CrTi$_{2}$N$_{3}$ in P$\bar{3}$m1, trigonal by LDA -> magnetization M 0.33 Bohr magnetons per atom
VSe$_{2}$, nanosheet, uniaxially strained by +3% along a shortest lattice vector by PBE -> magnetization M 0.27 Bohr magnetons per atom
rutile-type VF$_{2}$, +1% equibiaxial strain in (001), other strain components zero by PBE+U -> magnetization M 1.00 Bohr magnetons per atom
TiVHf$_{2}$N$_{4}$ in Cmmm, orthorhombic by PBE -> magnetization M 0.13 Bohr magnetons per atom
L21 InAg$_{2}$Tm by PBE+U -> magnetization M 0.35 Bohr magnetons per atom
CoCrMo$_{3}$Hf$_{9}$ in P6$_{3}$/mmc, hexagonal by PBE -> magnetization M 0.00 Bohr magnetons per atom
rutile VO$_{2}$, +2.4% strain along the [001] axis, no transverse cell relaxation by PBEsol -> magnetization M 0.33 Bohr magnetons per atom
Fe$_{2}$BiLaO$_{6}$ in R3, rhombohedral by TPSS -> magnetization M 0.00 Bohr magnetons per atom
Fe$_{3}$Pd in Fm$\bar{3}$m, cubic by PBEsol -> magnetization M 2.18 Bohr magnetons per atom
NiFe$_{7}$ in C2/m, monoclinic, uniaxial [100] strain of +1.6% by PBE -> magnetization M 2.24 Bohr magnetons per atom
MoVSe$_{4}$ in P$\bar{6}$m2, hexagonal by rev-vdW-DF2 -> magnetization M 0.14 Bohr magnetons per atom
LiFeSb in P4/nmm by SCAN -> magnetization M 0.91 Bohr magnetons per atom
L12 Ni3Pt in Pm-3m, +2.25% biaxial strain in the (001) plane by r2SCAN -> magnetization M 0.72 Bohr magnetons per atom [measured: unstrained Ni3Pt (Cu3Au type, Pm-3m): saturation moment per atom 0.415 μB (0 K, ordered state)]
CeGd$_{3}$O$_{4}$ in Amm2, orthorhombic by r2SCAN -> magnetization M 3.18 Bohr magnetons per atom
Ti$_{2}$WHfO$_{8}$ in Cmm2, orthorhombic by HSEsol -> magnetization M 0.17 Bohr magnetons per atom
NiCuF$_{4}$ in Cmmm, orthorhombic by r2SCAN -> magnetization M 0.50 Bohr magnetons per atom
MnRbCsCl$_{4}$ in I4mm, tetragonal, opposite spins on successive (001) layers by r2SCAN -> magnetization M 0.00 Bohr magnetons per atom
α-Fe$_{2}$O$_{3}$ by PBE+U -> magnetization M 0.00 Bohr magnetons per atom [measured: saturation moment per atom 0.002 μB (α (hematite), in a saturating field, along perpendicular to [111], weak ferromagnetic moment of canted antiferromagnet)]
Pt$_{4}$CoFe$_{3}$ in C2/m, monoclinic, uniaxial [001] strain of -0.5% by PBEsol -> magnetization M 1.55 Bohr magnetons per atom
HfTaTi2O8 in Pmmm, +1% biaxial strain in the (001) plane, other dimensions held by PBEsol -> magnetization M 0.05 Bohr magnetons per atom
CoRh in P$\bar{6}$m2, hexagonal by WC -> magnetization M 1.26 Bohr magnetons per atom
Sb$_{2}$RuFeO$_{6}$ in C2/m, monoclinic, under 20 GPa pressure by PBE (remark: doubtful) -> magnetization M 0.28 Bohr magnetons per atom
Fe$_{6}$GeO$_{8}$ in Cc, monoclinic by PBE+U -> magnetization M 0.00 Bohr magnetons per atom
tetragonal MoO$_{2}$ by WC -> magnetization M 0.64 Bohr magnetons per atom